Formula; Symmetry; Theory; Computed electronic band gap [eV]
monoclinic Cs2S2O5; P21/m; hybrid DFT (HSE06); 4.67